r2SCAN meta-GGA predicts that Na₂CaF₄ (I4₁/amd) has a mean Bader basin volume V_Bader of Na of 7.8 Å3, a mean Bader basin volume V_Bader of Ca of 11.5 Å3 and a mean Bader basin volume V_Bader of F of 15.7 Å3.

r2SCAN meta-GGA predicts that BiMo₂S₂ (P2₁/m) has a mean Bader basin volume V_Bader of Bi of 28.6 Å3, a mean Bader basin volume V_Bader of Mo of 14.6 Å3 and a mean Bader basin volume V_Bader of S of 21.7 Å3.

r²SCAN+rVV10 predicts that C₁₄H₂₈CoN₂O₁₆P₄ (P1̄) has a mean Bader basin volume V_Bader of N of 12.6 Å3, a mean Bader basin volume V_Bader of H of 4.2 Å3, a mean Bader basin volume V_Bader of Co of 9.2 Å3, a mean Bader basin volume V_Bader of C of 10.8 Å3, a mean Bader basin volume V_Bader of P of 2.9 Å3 and a mean Bader basin volume V_Bader of O of 16.8 Å3.

r2SCAN meta-GGA gives RhPt6Al (P4/mmm) a mean Bader basin volume V_Bader of Rh of 13.5 Å3, a mean Bader basin volume V_Bader of Pt of 16.8 Å3 and a mean Bader basin volume V_Bader of Al of 5.0 Å3.

r2SCAN meta-GGA predicts that LiLa₂Ni₄Si₃ (P4̄m2) has a mean Bader basin volume V_Bader of Li of 3.2 Å3, a mean Bader basin volume V_Bader of La of 20.5 Å3, a mean Bader basin volume V_Bader of Ni of 16.3 Å3 and a mean Bader basin volume V_Bader of Si of 17.4 Å3.

r²SCAN+rVV10 predicts that CaCdInCl₅ (C2/c) has a mean Bader basin volume V_Bader of Ca of 13.1 Å3, a mean Bader basin volume V_Bader of Cd of 19.9 Å3, a mean Bader basin volume V_Bader of In of 32.0 Å3 and a mean Bader basin volume V_Bader of Cl of 34.0 Å3.

r2SCAN meta-GGA predicts that UIrSi (Pnma) has a mean Bader basin volume V_Bader of U of 18.9 Å3, a mean Bader basin volume V_Bader of Ir of 21.9 Å3 and a mean Bader basin volume V_Bader of Si of 14.2 Å3.

r2SCAN meta-GGA predicts that Y₈S₇ (Fm3̄m) has a mean Bader basin volume V_Bader of Y of 17.9 Å3 and a mean Bader basin volume V_Bader of S of 27.1 Å3.

r²SCAN+U predicts that Cr₂(PO₄)Br (P2₁/c) has a mean Bader basin volume V_Bader of Cr of 12.5 Å3, a mean Bader basin volume V_Bader of P of 2.7 Å3, a mean Bader basin volume V_Bader of O of 13.8 Å3 and a mean Bader basin volume V_Bader of Br of 33.2 Å3.

r²SCAN+rVV10 predicts that Rb₂Au₂ThSe₄ (C2/m) has a mean Bader basin volume V_Bader of Rb of 27.5 Å3, a mean Bader basin volume V_Bader of Au of 23.9 Å3, a mean Bader basin volume V_Bader of Th of 21.2 Å3 and a mean Bader basin volume V_Bader of Se of 32.5 Å3.

r2SCAN meta-GGA predicts that RuSeS (Pmn2₁) has a mean Bader basin volume V_Bader of Ru of 14.6 Å3, a mean Bader basin volume V_Bader of Se of 18.7 Å3 and a mean Bader basin volume V_Bader of S of 17.3 Å3.

r²SCAN+rVV10 predicts that indium(II) sulfide (P6₃/mmc) has a mean Bader basin volume V_Bader of In of 22.8 Å3 and a mean Bader basin volume V_Bader of S of 29.7 Å3.